DFT results

hydroxylated α-Al₂O₃(0001) (15.3 bridging OH/nm²), Mo atom (in a molecule with no bond to the surface; bonded to 4 N) of intact adsorbed Mo(NtBu)2(NMe2)2, surface coverage 0.73 nm⁻² | r2SCAN+rVV10 | minimum bond distance r_min(Mo–N) 1.76 Å | longest Mo–N bond length 1.97 Å | z − z(top heavy atom of the adsorbate-free surface) 4.5 Å